PBE0 predicts that KAg3CdC6N6 (P312) (+1.5% biaxial strain in the (0001) plane, other dimensions held) has a computed smallest direct gap of 4.415 eV.